Calculated properties

According to HSE06, PbSiO$_{4}$ in F$\bar{4}$3m, No. 216 has a lowest optical-branch frequency at the BZ center (negative for an imaginary mode) of -146.0 cm⁻¹.